{"compound": "Zr3In", "space_group": "Pm-3m", "system": "(211) surface", "method": "r²SCAN", "surface energy [J/m²]": 1.83}